Computed values

DFT (PBE) gives the (010) face of orthorhombic ZrGeO4 (Cmmm) (10.1-Å-thick slab) an avg. NN distance r_NN of 1.964 Å, a slab thickness between the outermost nuclei of 9.264 Å and a separation of the closest pair of atoms of 1.871 Å.